DFT results

Compound, Symmetry, Method, Formation energy per atom [eV per atom]
CdHgC4N4S4, "I-4, no. 82", PBEsol, 0.20